{"compound": "single P atom on suspended monolayer h-BN with a tetravacancy formed by removing one N and its three nearest neighbours, its 6 edge atoms substituted by O", "method": "r2SCAN+rVV10", "remark": "not checked against measurements; roughly relaxed, and needn't be a minimum or a saddle", "ΔE vs free atom at the neck of the widest channel [eV]": 1.74}
{"compound": "one Se atom on a free-standing h-BN sheet, one layer thick, with a 21.8° tilt boundary of pentagonal and heptagonal rings containing N–N bonds", "system": "after relaxation the defect differs on its two sides, one called upper", "method": "rev-vdW-DF2 on r2SCAN+rVV10 geometries", "remark": "r2SCAN+rVV10 missed the one such barrier measured; bonds of the sheet break open; partly strain, at r2SCAN+rVV10's lattice constant", "relative energy ΔE at the permeation TS (vs. free atom) [eV]": 2.25, "relative energy of the penetration transition state, pristine-sheet adatom reference [eV]": 2.92}
{"compound": "one Si atom on unsupported pristine monolayer WS2 in the 1H phase", "method": "HSE06-D3(BJ) on r2SCAN+rVV10 geometries", "remark": "r2SCAN+rVV10 missed the one such barrier measured; bonds of the sheet break open; partly strain, at r2SCAN+rVV10's lattice constant", "relative energy ΔE at the permeation TS (vs. free atom) [eV]": 1.45}
{"compound": "one B atom on free-standing 1H-MoS2 monolayer containing one O_S substitution in the upper S sublayer", "method": "HSE06-D3(BJ) on r2SCAN+rVV10 geometries", "remark": "r2SCAN+rVV10 missed the one such barrier measured; bonds of the sheet break open; partly strain, at r2SCAN+rVV10's lattice constant", "relative energy ΔE at the permeation TS (vs. free atom) [eV]": -2.15, "relative energy of the penetration transition state, pristine-sheet adatom reference [eV]": 0.81}
{"compound": "Se (one atom) on suspended graphene with a 21.8° tilt boundary of pentagons and heptagons", "method": "r2SCAN+rVV10", "remark": "r2SCAN+rVV10 missed the one such barrier measured; bonds of the sheet break open", "relative energy ΔE at the permeation TS (vs. free atom) [eV]": 6.15}
{"compound": "one Pt atom on free-standing pristine monolayer 1H-WSe2, at 2% biaxial tension", "method": "rev-vdW-DF2 on r2SCAN+rVV10 geometries", "remark": "the same calculation in r2SCAN+rVV10 missed its lab check; the top is a crossing of two electronic states", "E_TS (through-sheet penetration, free atom = 0) [eV]": -1.03}
{"compound": "one F atom on free-standing monolayer h-BN with a six-atom hole (one ring)", "method": "rev-vdW-DF2 on r2SCAN+rVV10 geometries", "remark": "r2SCAN+rVV10 missed the one such barrier measured; the top is no saddle, but the path's highest minimum; partly strain, at r2SCAN+rVV10's lattice constant", "relative energy ΔE at the permeation TS (vs. free atom) [eV]": -5.77, "permeation transition-state energy relative to ½ F2 [eV]": -4.60, "relative energy of the penetration transition state, pristine-sheet adatom reference [eV]": -3.69}
{"compound": "one titanium atom on an unsupported, defect-free monolayer of 1H-MoSe2", "method": "HSE06+rVV10 on r2SCAN+rVV10 geometries", "remark": "the same calculation in r2SCAN+rVV10 missed its lab check; the saddle is unconfirmed; the highest hop lies on one face, not in the crossing", "E_TS (through-sheet penetration, free atom = 0) [eV]": -1.15}
{"compound": "one calcium atom on an unsupported 1T-phase HfS2 monolayer with one sulfur vacancy on the upper side", "method": "RPBE on r2SCAN+rVV10 geometries", "remark": "the same calculation in r2SCAN+rVV10 missed its lab check", "E_TS (through-sheet penetration, free atom = 0) [eV]": 0.02, "transition-state energy of through-layer migration, adatom on the pristine layer as reference [eV]": 3.00}
{"compound": "one Br atom on unsupported pristine monolayer WS2 in the 1H phase", "method": "HSE06-D3(BJ) on r2SCAN+rVV10 geometries", "remark": "r2SCAN+rVV10 missed the one such barrier measured; bonds of the sheet break open; new bonds form within the sheet; partly strain, at r2SCAN+rVV10's lattice constant", "relative energy ΔE at the permeation TS (vs. free atom) [eV]": 8.69, "permeation transition-state energy relative to ½ Br2 [eV]": 9.84}
{"compound": "one P atom on unsupported pristine monolayer WS2 in the 1H phase", "method": "HSE06-D3(BJ) on r2SCAN+rVV10 geometries", "remark": "r2SCAN+rVV10 missed the one such barrier measured; partly strain, at r2SCAN+rVV10's lattice constant", "relative energy ΔE at the permeation TS (vs. free atom) [eV]": 2.75}
{"compound": "one Nb atom on free-standing monolayer 1H-MoS2 with Nb in place of one Mo", "method": "HSE06+rVV10 on r2SCAN+rVV10 geometries", "remark": "the same calculation in r2SCAN+rVV10 missed its lab check", "E_TS (through-sheet penetration, free atom = 0) [eV]": -1.74, "transition-state energy of through-layer migration, adatom on the pristine layer as reference [eV]": 0.95}